rev-vdW-DF2 predicts that H transfer from adsorbed CH3CH2I to the surface, leaving adsorbed CH2CH2I, on Ru(0001) already bearing 1.9 MeCp ligands per square nanometer (surface cell area 1.59 nm²) (remark: this method missed its lab check on clean surfaces' barriers; an adsorbed state may be short-lived; the saddle is mainly another motion than the bond's breaking; further bonds break past the saddle; the top lies below the separated reactants or products) has an activation energy of the reverse reaction from the separately adsorbed products of -0.01 eV.
RPBE//rev-vdW-DF2 predicts that the reaction CH3CH2I* → CH2CH2I* + H* on Mo(110) precovered with 1.1 PhMe per nm² (1.75 nm² cell) (remark: an adsorbed state may be short-lived; the path may rise further; only an estimate, as no saddle converged; further bonds break past the saddle; the top lies below the separated reactants or products) has an activation energy of the reverse reaction from the separately adsorbed products of -0.05 eV.
RPBE//rev-vdW-DF2 predicts that the reaction HCOOH* → HCO* + OH* on Ir(111) precovered with 7.8 CO per nm² (1.03 nm² cell) (remark: the layer rearranges into a higher form than its reference, and a lower one may exist) has an activation energy of the reverse reaction from the separately adsorbed products of 0.27 eV and a ΔΔE_TS (covered − clean, each vs. gas phase) of 1.04 eV.